Computed values

glassy Ga2O3, Ga atom (bonded to 4 O at 1.83 to 1.87 Å), pristine structure from quench run 5 by r2SCAN with semicore states (remark: such values missed their lab check; a learned potential made the glass) → C_Q(⁷¹Ga) -19.9 MHz
bare rutile TiO2(110), reaction AlMe3 → AlMe2* + Me* (dissociative adsorption), 1.15 nm² cell by ωB97M-V//r2SCAN+rVV10 (remark: r2SCAN+rVV10 missed its lab check on barriers; a barrierless path may exist; sensitive to the slab's thickness) → barrier height referenced to the adsorbed state 0.17 eV, relative energy of the transition state (zero = separated reactants) -1.48 eV
Ga/Lu co-substituted wurtzite AlN with cation-site fractions of 16.7% Ga and 16.7% Lu, zero stress, one Al32Ga8Lu8N48 SQS supercell, coherent switching path through the planar layered-hexagonal structure by r2SCAN+rVV10 (remark: this method missed its lab check; real films switch at far lower fields) → theoretical intrinsic coercivity from the steepest slope of the polarization-reversal path, forward 27.5 MV/cm, backward intrinsic coercive field (maximum-slope estimate from the switching path) 27.8 MV/cm
glassy In2O3, O atom (bonded to 3 In at 2.09 to 2.21 Å), pristine structure from quench run 5 by LAK on r2SCAN geometries (remark: such values missed their lab check; a learned potential made the glass) → nuclear quadrupole coupling constant C_Q of ¹⁷O 3.26 MHz